DFT results

| Compound | Space group | System | Method | Remark | E_vac − E_VBM [eV] |
|---|---|---|---|---|---|
| ordered Cd0.75Zn0.25S0.25Te0.75 | R3m | (11-20) face, 6.6 Å thick film | LDA | - | 5.6 |
| AsP3 | Pm | 2D slab, 1L | rVV10 | doubtful | 5.8 |
| GaInSe3 | Cc | (010) face, 6.0 Å thick film | HSE06 | - | 6.5 |
| AsP | P21/m | 2D slab, 2L | HSE06+D3(BJ) | - | 5.8 |